Relaxed structures from a DFT study of Ti(OiPr)4 adsorbed on chlorinated monoclinic HfO2(-111), with 2.3 terminal Cl and 6.9 bridging Cl per nm²

They can include metastable forms and reference structures, such as a clean host or a free molecule. Learned potentials proposed many of the starting structures, and made any amorphous part.

A slab (C12Cl32H28Hf48O84Ti), relaxed in r2SCAN+rVV10 with the first 56 atoms held:
205
Lattice="14.5298 0 0 -5.9445 12.018 0 0 0 35" pbc="T T F"
Cl 1.987 5.545 5
Cl 9.252 5.545 5
Cl -0.985 11.554 5
Cl 6.28 11.554 5
Cl 0.967 2.341 5.468
Cl 8.232 2.341 5.468
Cl -2.005 8.35 5.468
Cl 5.26 8.35 5.468
Cl -1.559 5.099 5.684
Cl 5.706 5.099 5.684
Cl -4.532 11.108 5.684
Cl 2.733 11.108 5.684
Cl 4.148 2.557 5.99
Cl 11.413 2.557 5.99
Cl 1.176 8.566 5.99
Cl 8.441 8.566 5.99
O 6.225 1.154 7.191
O 13.49 1.154 7.191
Hf -0.781 3.166 7.177
Hf 6.484 3.166 7.177
O 3.253 7.163 7.191
O 10.518 7.163 7.191
Hf -3.753 9.175 7.177
Hf 3.511 9.175 7.177
Hf 4.456 0.179 7.281
Hf 11.721 0.179 7.281
Hf 1.484 6.188 7.281
Hf 8.748 6.188 7.281
O 0.841 4.328 7.472
O 8.105 4.328 7.472
O -2.132 10.337 7.472
O 5.133 10.337 7.472
Hf 2.347 2.973 7.666
Hf 9.612 2.973 7.666
Hf -0.625 8.982 7.666
Hf 6.639 8.982 7.666
O 2.573 0.868 7.759
O 9.838 0.868 7.759
O -0.399 6.877 7.759
O 6.866 6.877 7.759
Hf 0.602 0.134 7.874
Hf 7.867 0.134 7.874
Hf -2.37 6.143 7.874
Hf 4.895 6.143 7.874
O 3.171 4.829 8.121
O 10.436 4.829 8.121
O 0.199 10.838 8.121
O 7.464 10.838 8.121
O 0.607 2.19 8.509
O 7.872 2.19 8.509
O -2.365 8.199 8.509
O 4.9 8.199 8.509
O -1.544 4.259 8.67
O 5.721 4.259 8.67
O -4.517 10.268 8.67
O 2.748 10.268 8.67
O 4.724 0.618 9.385
O 11.989 0.619 9.387
O 1.752 6.628 9.387
O 9.018 6.626 9.388
O 2.837 2.82 9.748
O 10.102 2.82 9.749
O -0.136 8.828 9.748
O 7.13 8.829 9.748
O 0.344 0.133 9.985
O 7.609 0.134 9.986
O -2.628 6.142 9.986
O 4.636 6.143 9.986
Hf 2.747 5.009 10.283
Hf 10.012 5.008 10.284
Hf -0.225 11.017 10.282
Hf 7.039 11.018 10.282
O 0.849 4.241 10.445
O 8.115 4.241 10.446
O -2.122 10.249 10.445
O 5.142 10.249 10.444
Hf 0.935 2.136 10.621
Hf 8.202 2.135 10.622
Hf -2.036 8.145 10.622
Hf 5.229 8.147 10.626
Hf -1.122 4.691 10.666
Hf 6.144 4.693 10.666
Hf -4.093 10.701 10.665
Hf 3.172 10.701 10.667
O -1.04 2.572 10.832
O 6.226 2.573 10.831
O -4.011 8.581 10.833
O 3.253 8.58 10.833
Hf 4.329 1.798 10.976
Hf 11.593 1.794 10.982
Hf 1.356 7.805 10.98
Hf 8.621 7.804 10.979
O 2.434 0.683 11.291
O 9.7 0.683 11.294
O -0.538 6.693 11.295
O 6.727 6.695 11.292
O 4.238 3.993 11.512
O 11.503 3.993 11.517
O 1.265 10.001 11.509
O 8.531 10.002 11.511
O 5.309 0.172 11.882
O 12.575 0.17 11.883
O 2.338 6.18 11.885
O 9.609 6.181 11.886
O 1.368 2.575 12.639
O 8.634 2.573 12.64
O -1.611 8.578 12.645
O 5.651 8.582 12.648
O 6.474 4.628 12.749
O -3.761 10.633 12.748
O 3.505 10.633 12.749
O -0.792 4.629 12.751
O 3.909 1.973 13.138
O 11.172 1.971 13.148
O 0.934 7.983 13.148
O 8.202 7.981 13.142
Hf 2.185 0.668 13.406
Hf 9.45 0.662 13.413
Hf -0.786 6.676 13.411
Hf 6.477 6.678 13.41
O -2.763 5.955 13.516
O 4.502 5.952 13.503
O -5.73 11.969 13.498
O 1.526 11.966 13.491
Hf 4.722 3.84 13.568
Hf 11.987 3.838 13.571
Hf 1.75 9.852 13.566
Hf 9.013 9.852 13.562
O -1.034 2.491 13.802
O 6.231 2.491 13.804
O -4.011 8.5 13.823
O 3.256 8.499 13.818
Hf 5.585 0.63 13.98
Hf 12.853 0.626 13.989
Hf 2.617 6.636 13.989
Hf 9.879 6.637 13.99
Hf 0.577 3.657 14.136
Hf 7.842 3.656 14.134
O 0.836 5.666 14.131
O 8.103 5.664 14.125
Hf -2.398 9.668 14.14
O -2.138 11.673 14.121
O 5.127 11.674 14.137
Hf 4.87 9.665 14.16
Cl 7.23 10.257 15.238
Cl 2.934 4.238 15.257
Cl 10.196 4.236 15.266
Cl -0.046 10.267 15.258
Cl 1.375 1.709 15.602
Cl 8.621 1.704 15.597
Cl -1.587 7.723 15.611
Cl 5.675 7.709 15.596
Cl -1.185 4.462 15.816
Cl 6.086 4.465 15.814
Cl -4.157 10.477 15.819
Cl 3.071 10.492 15.782
Cl 12.446 1.234 16.29
Cl 5.1 1.268 16.274
Cl 2.205 7.22 16.305
Cl 9.43 7.237 16.304
H 7.245 8.902 17.498
H 1.252 9.298 17.732
H 10.278 2.36 17.795
O 5.615 10.004 18.013
H 1.187 11.766 18.057
H 7.984 11.117 18.332
O 9.931 0.475 18.444
C 6.798 9.318 18.409
H 7.899 2.153 18.523
H -0.339 11.02 18.552
C 10.032 1.855 18.739
C 1.382 9.725 18.735
C 0.726 11.092 18.782
H 5.726 7.501 18.859
O 2.773 9.834 18.959
C 7.791 10.292 19.022
Ti 4.282 10.806 19
C 8.692 2.367 19.242
H 8.737 9.79 19.237
H 12.1 1.72 19.333
C 6.465 8.153 19.328
H 8.732 3.446 19.406
H 7.362 7.566 19.538
H -0.266 8.598 19.556
C 11.158 2.107 19.727
H 1.308 7.791 19.68
C 0.799 8.753 19.746
H 0.835 11.535 19.775
H 11.272 3.177 19.91
H 7.392 10.704 19.953
H 8.437 1.881 20.188
H 6.059 8.517 20.274
H 10.949 1.607 20.675
O 4.801 10.841 20.721
H 0.918 9.144 20.759
H 2.385 11.23 21.732
H 3.987 9.347 21.856
C 4.349 10.377 21.983
C 3.199 11.248 22.459
H 9.48 0.263 22.58
H 6.334 9.765 22.571
C 5.521 10.386 22.948
H 5.894 11.405 23.071
H 2.815 10.893 23.417
H 5.217 10.005 23.925

A slab (C12Cl32H28Hf48O84Ti), relaxed in r2SCAN+rVV10 with the first 56 atoms held:
205
Lattice="14.5298 0 0 -5.9445 12.018 0 0 0 35" pbc="T T F"
Cl 1.987 5.545 5
Cl 9.252 5.545 5
Cl -0.985 11.554 5
Cl 6.28 11.554 5
Cl 0.967 2.341 5.468
Cl 8.232 2.341 5.468
Cl -2.005 8.35 5.468
Cl 5.26 8.35 5.468
Cl -1.559 5.099 5.684
Cl 5.706 5.099 5.684
Cl -4.532 11.108 5.684
Cl 2.733 11.108 5.684
Cl 4.148 2.557 5.99
Cl 11.413 2.557 5.99
Cl 1.176 8.566 5.99
Cl 8.441 8.566 5.99
O 6.225 1.154 7.191
O 13.49 1.154 7.191
Hf -0.781 3.166 7.177
Hf 6.484 3.166 7.177
O 3.253 7.163 7.191
O 10.518 7.163 7.191
Hf -3.753 9.175 7.177
Hf 3.511 9.175 7.177
Hf 4.456 0.179 7.281
Hf 11.721 0.179 7.281
Hf 1.484 6.188 7.281
Hf 8.748 6.188 7.281
O 0.841 4.328 7.472
O 8.105 4.328 7.472
O -2.132 10.337 7.472
O 5.133 10.337 7.472
Hf 2.347 2.973 7.666
Hf 9.612 2.973 7.666
Hf -0.625 8.982 7.666
Hf 6.639 8.982 7.666
O 2.573 0.868 7.759
O 9.838 0.868 7.759
O -0.399 6.877 7.759
O 6.866 6.877 7.759
Hf 0.602 0.134 7.874
Hf 7.867 0.134 7.874
Hf -2.37 6.143 7.874
Hf 4.895 6.143 7.874
O 3.171 4.829 8.121
O 10.436 4.829 8.121
O 0.199 10.838 8.121
O 7.464 10.838 8.121
O 0.607 2.19 8.509
O 7.872 2.19 8.509
O -2.365 8.199 8.509
O 4.9 8.199 8.509
O -1.544 4.259 8.67
O 5.721 4.259 8.67
O -4.517 10.268 8.67
O 2.748 10.268 8.67
O 4.725 0.619 9.386
O 11.989 0.618 9.389
O 1.752 6.628 9.386
O 9.017 6.626 9.387
O 2.837 2.821 9.747
O 10.103 2.819 9.748
O -0.135 8.828 9.748
O 7.13 8.829 9.748
O 0.343 0.134 9.986
O 7.61 0.134 9.986
O -2.628 6.141 9.986
O 4.637 6.143 9.985
Hf 2.747 5.01 10.281
Hf 10.013 5.008 10.284
Hf -0.224 11.018 10.283
Hf 7.04 11.017 10.283
O 0.849 4.241 10.446
O 8.116 4.24 10.446
O -2.121 10.25 10.444
O 5.143 10.249 10.445
Hf 0.935 2.136 10.621
Hf 8.202 2.135 10.623
Hf -2.036 8.145 10.622
Hf 5.229 8.146 10.625
Hf -1.122 4.691 10.667
Hf 6.145 4.695 10.666
Hf -4.092 10.702 10.664
Hf 3.171 10.702 10.668
O -1.04 2.571 10.833
O 6.227 2.573 10.832
O -4.011 8.582 10.831
O 3.253 8.581 10.832
Hf 4.329 1.799 10.977
Hf 11.592 1.794 10.982
Hf 1.356 7.808 10.978
Hf 8.622 7.804 10.979
O 2.435 0.685 11.291
O 9.7 0.683 11.295
O -0.538 6.691 11.293
O 6.728 6.695 11.295
O 4.239 3.995 11.511
O 11.501 3.99 11.518
O 1.266 10.004 11.511
O 8.532 10.003 11.511
O 5.311 0.174 11.883
O 12.574 0.169 11.887
O 2.341 6.183 11.881
O 9.61 6.183 11.884
O 1.364 2.571 12.641
O 8.635 2.57 12.642
O -1.608 8.58 12.64
O 5.657 8.584 12.647
O 6.477 4.628 12.748
O -3.761 10.636 12.746
O -0.795 4.624 12.75
O 3.504 10.635 12.75
O 3.91 1.977 13.138
O 0.934 7.985 13.142
O 8.204 7.983 13.142
O 11.173 1.968 13.15
Hf 2.184 0.67 13.407
Hf 9.45 0.661 13.415
Hf -0.787 6.676 13.409
Hf 6.479 6.679 13.415
O -2.761 5.954 13.512
O 4.506 5.957 13.502
O -5.731 11.968 13.503
O 1.528 11.969 13.498
Hf 4.726 3.842 13.566
Hf 11.986 3.839 13.572
Hf 1.749 9.852 13.571
Hf 9.018 9.85 13.562
O -1.036 2.489 13.814
O 6.234 2.492 13.809
O -4.005 8.501 13.813
O 3.257 8.498 13.805
Hf 5.584 0.632 13.982
Hf 12.851 0.624 13.989
Hf 2.616 6.636 13.978
Hf 9.882 6.639 13.992
Hf 0.576 3.657 14.138
Hf 7.846 3.658 14.135
O 0.837 5.662 14.116
O 8.107 5.664 14.12
Hf -2.395 9.67 14.136
O -2.139 11.678 14.12
O 5.126 11.669 14.145
Hf 4.866 9.66 14.154
Cl 2.933 4.247 15.249
Cl 7.239 10.25 15.243
Cl 10.199 4.244 15.267
Cl -0.051 10.273 15.254
Cl 1.379 1.713 15.606
Cl 8.634 1.709 15.609
Cl -1.585 7.724 15.604
Cl 5.668 7.721 15.609
Cl -1.178 4.47 15.816
Cl 6.088 4.476 15.804
Cl -4.15 10.477 15.815
Cl 3.067 10.474 15.795
Cl 12.417 1.241 16.296
Cl 5.099 1.272 16.279
Cl 2.154 7.247 16.275
Cl 9.42 7.254 16.292
H 5.475 10.64 17.286
H 4.06 5.478 17.569
H 0.92 9.199 17.637
H 7.246 9.044 18.071
H 2.681 3.495 18.243
H 1.742 5.007 18.289
C 5.487 10.279 18.326
O 4.64 9.15 18.379
H 7.591 10.72 18.548
H -0.319 11.213 18.451
C 3.859 5.266 18.629
H -1.359 8.857 18.593
H 1.43 11.393 18.648
H 5.203 3.578 18.699
C 2.573 4.463 18.741
C 0.745 9.346 18.712
C 6.907 9.879 18.688
H -0.298 7.467 18.894
H 3.94 11.666 18.903
C 0.556 10.829 18.981
H 11.53 0.266 19.125
H 5.958 5.127 19.116
C -0.463 8.521 19.122
C 5.051 4.528 19.216
C 4.954 11.397 19.206
O 3.702 6.502 19.281
O 1.879 8.883 19.404
Ti 3.567 8.27 19.55
H 6.948 9.569 19.735
H 2.338 4.282 19.792
H 0.421 11.003 20.051
H -0.638 8.622 20.195
H 4.93 11.072 20.249
H 4.881 4.324 20.276
O 4.126 8.636 21.226
H 5.884 6.61 21.338
H 6.676 8.131 21.787
H 3.482 6.174 22.097
C 5.969 7.369 22.119
C 4.606 7.985 22.389
C 3.593 6.953 22.856
H 6.367 6.898 23.019
H 2.621 7.42 23.017
H 4.708 8.762 23.158
H 3.916 6.487 23.789

A slab (C12Cl32H28Hf48O84Ti), relaxed in r2SCAN+rVV10 with the first 56 atoms held:
205
Lattice="14.5298 0 0 -5.9445 12.018 0 0 0 35" pbc="T T F"
Cl 1.987 5.545 5
Cl 9.252 5.545 5
Cl -0.985 11.554 5
Cl 6.28 11.554 5
Cl 0.967 2.341 5.468
Cl 8.232 2.341 5.468
Cl -2.005 8.35 5.468
Cl 5.26 8.35 5.468
Cl -1.559 5.099 5.684
Cl 5.706 5.099 5.684
Cl -4.532 11.108 5.684
Cl 2.733 11.108 5.684
Cl 4.148 2.557 5.99
Cl 11.413 2.557 5.99
Cl 1.176 8.566 5.99
Cl 8.441 8.566 5.99
O 6.225 1.154 7.191
O 13.49 1.154 7.191
Hf -0.781 3.166 7.177
Hf 6.484 3.166 7.177
O 3.253 7.163 7.191
O 10.518 7.163 7.191
Hf -3.753 9.175 7.177
Hf 3.511 9.175 7.177
Hf 4.456 0.179 7.281
Hf 11.721 0.179 7.281
Hf 1.484 6.188 7.281
Hf 8.748 6.188 7.281
O 0.841 4.328 7.472
O 8.105 4.328 7.472
O -2.132 10.337 7.472
O 5.133 10.337 7.472
Hf 2.347 2.973 7.666
Hf 9.612 2.973 7.666
Hf -0.625 8.982 7.666
Hf 6.639 8.982 7.666
O 2.573 0.868 7.759
O 9.838 0.868 7.759
O -0.399 6.877 7.759
O 6.866 6.877 7.759
Hf 0.602 0.134 7.874
Hf 7.867 0.134 7.874
Hf -2.37 6.143 7.874
Hf 4.895 6.143 7.874
O 3.171 4.829 8.121
O 10.436 4.829 8.121
O 0.199 10.838 8.121
O 7.464 10.838 8.121
O 0.607 2.19 8.509
O 7.872 2.19 8.509
O -2.365 8.199 8.509
O 4.9 8.199 8.509
O -1.544 4.259 8.67
O 5.721 4.259 8.67
O -4.517 10.268 8.67
O 2.748 10.268 8.67
O 4.725 0.619 9.39
O 11.989 0.618 9.386
O 1.751 6.626 9.386
O 9.017 6.628 9.387
O 2.838 2.819 9.748
O 10.101 2.82 9.747
O -0.136 8.829 9.748
O 7.13 8.829 9.748
O 0.346 0.133 9.986
O 7.608 0.134 9.986
O -2.629 6.142 9.986
O 4.637 6.141 9.986
Hf 2.747 5.009 10.282
Hf 10.012 5.009 10.284
Hf -0.224 11.018 10.286
Hf 7.039 11.018 10.282
O 0.851 4.241 10.449
O 8.115 4.24 10.448
O -2.122 10.249 10.448
O 5.144 10.25 10.446
Hf 0.937 2.136 10.621
Hf 8.201 2.135 10.622
Hf -2.036 8.145 10.622
Hf 5.229 8.145 10.621
Hf -1.122 4.692 10.666
Hf 6.143 4.691 10.668
Hf -4.094 10.7 10.667
Hf 3.171 10.701 10.667
O -1.039 2.573 10.828
O 6.225 2.571 10.835
O -4.012 8.582 10.833
O 3.253 8.582 10.826
Hf 4.329 1.796 10.982
Hf 11.594 1.799 10.978
Hf 1.357 7.809 10.977
Hf 8.621 7.806 10.98
O 2.437 0.682 11.295
O 9.699 0.684 11.292
O -0.538 6.692 11.293
O 6.729 6.689 11.291
O 4.236 3.991 11.518
O 11.501 3.993 11.514
O 1.265 10.003 11.514
O 8.531 10.004 11.515
O 5.312 0.172 11.889
O 12.583 0.177 11.881
O 2.349 6.188 11.879
O 9.607 6.184 11.884
O 1.375 2.572 12.639
O 8.624 2.567 12.644
O -1.611 8.577 12.645
O 5.661 8.579 12.636
O -0.8 4.625 12.747
O 3.498 10.633 12.746
O 6.471 4.62 12.752
O -3.761 10.634 12.752
O 11.169 1.974 13.136
O 0.934 7.982 13.136
O 8.202 7.983 13.144
O 3.91 1.973 13.152
Hf 2.188 0.665 13.41
Hf 9.45 0.662 13.409
Hf -0.788 6.673 13.409
Hf 6.479 6.676 13.409
O -2.764 5.954 13.508
O 4.505 5.953 13.508
O -5.728 11.97 13.505
O 1.529 11.962 13.511
Hf 4.721 3.842 13.575
Hf 11.985 3.836 13.573
Hf 1.754 9.844 13.573
Hf 9.012 9.853 13.571
O -1.029 2.49 13.793
O 6.226 2.49 13.83
O -4.011 8.502 13.82
O 3.266 8.495 13.797
Hf 5.589 0.625 13.995
Hf 12.851 0.628 13.982
Hf 2.615 6.638 13.976
Hf 9.88 6.637 13.987
Hf 0.578 3.654 14.129
Hf 7.843 3.655 14.141
O 0.844 5.653 14.09
O 8.103 5.661 14.117
Hf -2.396 9.665 14.141
Hf 4.877 9.664 14.139
O -2.136 11.674 14.135
O 5.133 11.668 14.105
Cl 2.934 4.261 15.277
Cl 10.197 4.251 15.266
Cl -0.038 10.252 15.265
Cl 7.226 10.275 15.257
Cl 1.37 1.714 15.608
Cl 8.646 1.71 15.607
Cl -1.606 7.72 15.607
Cl 5.683 7.726 15.593
Cl -1.172 4.482 15.804
Cl 6.088 4.475 15.823
Cl -4.157 10.476 15.821
Cl 3.119 10.471 15.793
Cl 12.317 1.316 16.241
Cl 2.058 7.293 16.244
Cl 5.154 1.224 16.314
Cl 9.406 7.246 16.291
H 4.272 6.396 17.74
H 7.936 11.448 17.662
H 2.002 11.87 17.819
H 1.473 9.463 18.2
O 6.224 10.523 18.234
H 8.454 9.105 18.311
H 6.625 6.906 18.37
O 4.357 8.282 18.466
C 7.505 11.026 18.581
C 4.487 6.892 18.697
H 0.122 10.512 18.683
C 2.065 11.443 18.829
C 1.154 10.23 18.908
O 3.407 11.061 19.044
C 5.909 6.56 19.118
C 8.391 9.891 19.065
H 12.65 0.902 19.23
H 6.032 5.482 19.24
Ti 4.777 9.897 19.152
H 9.402 10.251 19.272
H 2.453 6.717 19.382
C 13.326 0.129 19.599
H 6.623 0.88 19.605
C 3.455 6.446 19.717
C 7.628 0.51 19.822
H -0.229 0.583 19.792
H 8.327 1.345 19.758
H 3.495 5.363 19.86
H 1.185 9.802 19.914
H 7.979 9.461 19.982
H 6.141 7.048 20.069
H 6.99 11.756 20.543
H 3.648 6.93 20.677
H 7.645 0.12 20.841
O 5.276 9.68 20.859
H 4.443 11.978 21.88
C 5.242 10.001 22.233
H 3.226 10.746 22.238
H 6.245 10.364 22.5
C 4.228 11.101 22.492
H 5.667 7.96 22.793
H 3.945 8.376 22.79
C 4.945 8.742 23.03
H 4.238 11.394 23.543
H 4.992 8.947 24.101

A slab (C12Cl32H28Hf48O84Ti), relaxed in r2SCAN+rVV10 with the first 56 atoms held:
205
Lattice="14.5298 0 0 -5.9445 12.018 0 0 0 35" pbc="T T F"
Cl 1.987 5.545 5
Cl 9.252 5.545 5
Cl -0.985 11.554 5
Cl 6.28 11.554 5
Cl 0.967 2.341 5.468
Cl 8.232 2.341 5.468
Cl -2.005 8.35 5.468
Cl 5.26 8.35 5.468
Cl -1.559 5.099 5.684
Cl 5.706 5.099 5.684
Cl -4.532 11.108 5.684
Cl 2.733 11.108 5.684
Cl 4.148 2.557 5.99
Cl 11.413 2.557 5.99
Cl 1.176 8.566 5.99
Cl 8.441 8.566 5.99
O 6.225 1.154 7.191
O 13.49 1.154 7.191
Hf -0.781 3.166 7.177
Hf 6.484 3.166 7.177
O 3.253 7.163 7.191
O 10.518 7.163 7.191
Hf -3.753 9.175 7.177
Hf 3.511 9.175 7.177
Hf 4.456 0.179 7.281
Hf 11.721 0.179 7.281
Hf 1.484 6.188 7.281
Hf 8.748 6.188 7.281
O 0.841 4.328 7.472
O 8.105 4.328 7.472
O -2.132 10.337 7.472
O 5.133 10.337 7.472
Hf 2.347 2.973 7.666
Hf 9.612 2.973 7.666
Hf -0.625 8.982 7.666
Hf 6.639 8.982 7.666
O 2.573 0.868 7.759
O 9.838 0.868 7.759
O -0.399 6.877 7.759
O 6.866 6.877 7.759
Hf 0.602 0.134 7.874
Hf 7.867 0.134 7.874
Hf -2.37 6.143 7.874
Hf 4.895 6.143 7.874
O 3.171 4.829 8.121
O 10.436 4.829 8.121
O 0.199 10.838 8.121
O 7.464 10.838 8.121
O 0.607 2.19 8.509
O 7.872 2.19 8.509
O -2.365 8.199 8.509
O 4.9 8.199 8.509
O -1.544 4.259 8.67
O 5.721 4.259 8.67
O -4.517 10.268 8.67
O 2.748 10.268 8.67
O 4.724 0.617 9.386
O 11.99 0.619 9.388
O 1.752 6.628 9.388
O 9.017 6.627 9.388
O 2.837 2.82 9.748
O 10.103 2.819 9.748
O -0.135 8.828 9.748
O 7.13 8.829 9.748
O 0.344 0.133 9.986
O 7.609 0.133 9.986
O -2.627 6.142 9.986
O 4.637 6.143 9.985
Hf 2.747 5.009 10.284
Hf 10.013 5.008 10.284
Hf -0.224 11.017 10.282
Hf 7.04 11.018 10.284
O 0.85 4.24 10.446
O 8.116 4.24 10.446
O -2.122 10.249 10.447
O 5.143 10.249 10.446
Hf 0.936 2.136 10.622
Hf 8.202 2.136 10.622
Hf -2.036 8.145 10.622
Hf 5.23 8.144 10.623
Hf -1.121 4.692 10.667
Hf 6.144 4.693 10.666
Hf -4.094 10.701 10.666
Hf 3.171 10.7 10.667
O -1.039 2.572 10.833
O 6.227 2.572 10.828
O -4.011 8.581 10.832
O 3.254 8.58 10.832
Hf 4.329 1.799 10.976
Hf 11.595 1.796 10.981
Hf 1.356 7.805 10.981
Hf 8.621 7.804 10.98
O 2.435 0.683 11.291
O 9.702 0.681 11.292
O -0.538 6.692 11.295
O 6.729 6.693 11.293
O 4.239 3.994 11.511
O 11.503 3.993 11.516
O 1.266 10.001 11.516
O 8.53 10.002 11.514
O 5.314 0.173 11.881
O 12.58 0.173 11.886
O 2.338 6.181 11.885
O 9.608 6.182 11.885
O 1.362 2.571 12.642
O 8.636 2.57 12.64
O -1.607 8.58 12.643
O 5.662 8.581 12.642
O 6.477 4.626 12.746
O -3.766 10.635 12.749
O -0.791 4.624 12.751
O 3.503 10.633 12.75
O 3.908 1.974 13.137
O 11.177 1.972 13.147
O 0.934 7.982 13.145
O 8.202 7.982 13.146
Hf 2.186 0.668 13.408
Hf 9.454 0.664 13.407
Hf -0.786 6.674 13.411
Hf 6.478 6.673 13.412
O -2.762 5.956 13.51
O 4.506 5.958 13.495
O -5.734 11.964 13.511
O 1.534 11.962 13.505
Hf 4.723 3.84 13.571
Hf 11.988 3.841 13.572
Hf 1.751 9.846 13.574
Hf 9.013 9.849 13.569
O -1.033 2.491 13.821
O 6.236 2.487 13.795
O -4.008 8.5 13.814
O 3.26 8.497 13.808
Hf 5.588 0.627 13.975
Hf 12.854 0.628 13.993
Hf 2.616 6.632 13.988
Hf 9.881 6.637 13.992
Hf 0.582 3.656 14.145
Hf 7.842 3.657 14.135
O 0.835 5.663 14.126
O 8.105 5.662 14.121
Hf -2.395 9.666 14.137
Hf 4.871 9.663 14.138
O -2.136 11.671 14.119
O 5.132 11.671 14.126
Cl 10.196 4.244 15.265
Cl 2.94 4.256 15.254
Cl 7.226 10.25 15.264
Cl -0.04 10.266 15.264
Cl 1.398 1.714 15.603
Cl 8.646 1.705 15.6
Cl -1.595 7.725 15.608
Cl 5.66 7.716 15.607
Cl -1.193 4.471 15.811
Cl 6.073 4.472 15.793
Cl -4.16 10.474 15.812
Cl 3.11 10.476 15.813
Cl 12.411 1.235 16.301
Cl 5.106 1.278 16.258
Cl 9.422 7.248 16.295
Cl 2.131 7.27 16.278
H 1.248 4.472 17.466
H 7.09 2.571 17.711
H 2.966 0.137 17.815
H -2.047 9.882 18.223
H -0.76 11.108 18.185
H 0.449 2.259 18.3
O 2.793 3.516 18.366
H 7.635 4.911 18.366
C 1.522 4.133 18.478
C -1.635 10.756 18.733
C 7.017 2.877 18.763
H 8.967 3.808 18.762
C -2.678 11.857 18.828
C 0.485 3.13 18.957
O 5.682 3.266 18.989
H -0.509 3.581 18.98
C 7.932 4.069 18.994
H 2.369 6.039 19.024
H -4.38 10.561 19.11
H 8.4 1.345 19.406
C 1.598 5.355 19.377
H 0.642 5.885 19.379
H 6.695 0.858 19.451
O 3.845 0.969 19.453
Ti 4.016 2.758 19.483
C 7.386 1.684 19.629
C -3.907 11.413 19.603
H 1.31 0.205 19.667
H -1.318 10.451 19.733
H 0.736 2.794 19.967
H 7.881 4.387 20.037
H 1.838 5.053 20.399
H -3.626 11.114 20.615
H 7.337 1.955 20.687
O 3.684 3.297 21.169
H 2.203 1.274 22.088
H 4.762 1.105 22.268
H 1.412 2.819 22.451
C 3.569 2.88 22.514
C 2.243 2.166 22.718
H 5.69 2.547 22.72
C 4.757 2.007 22.886
H 3.586 3.79 23.129
H 2.122 1.862 23.76
H 4.708 1.711 23.936

The free adsorbate (C12H28O4Ti), relaxed in r2SCAN+rVV10:
45
C12H28O4Ti
Ti 0.271 0.007 -0.843
C -1.441 3.334 -0.414
C -0.179 3.028 -1.203
C 1.078 3.464 -0.467
O -0.112 1.645 -1.488
H -2.324 2.995 -0.957
H -1.407 2.822 0.551
H -1.534 4.406 -0.234
H -0.227 3.545 -2.171
H 1.143 2.947 0.493
H 1.965 3.219 -1.052
H 1.066 4.54 -0.286
C -3.08 -2.227 -0.135
C -2.493 -1.374 -1.248
C -3.262 -0.08 -1.448
O -1.142 -1.102 -0.945
H -2.494 -3.137 -0.002
H -3.072 -1.669 0.804
H -4.11 -2.504 -0.365
H -2.508 -1.95 -2.184
H -2.798 0.527 -2.226
H -4.296 -0.286 -1.733
H -3.267 0.497 -0.52
C -0.861 0.444 2.712
C 0.203 -0.468 2.126
C 1.375 -0.67 3.069
O 0.683 0.089 0.914
H -1.258 0.031 3.641
H -0.437 1.428 2.921
H -1.687 0.565 2.007
H -0.252 -1.443 1.898
H 1.843 0.291 3.294
H 2.125 -1.319 2.615
H 1.044 -1.124 4.005
C 2.076 -2.87 -0.845
C 2.676 -1.659 -1.544
C 3.835 -1.063 -0.762
O 1.691 -0.666 -1.753
H 2.815 -3.668 -0.747
H 1.221 -3.252 -1.404
H 1.738 -2.594 0.158
H 3.031 -1.964 -2.538
H 4.632 -1.798 -0.627
H 4.243 -0.199 -1.287
H 3.488 -0.738 0.222
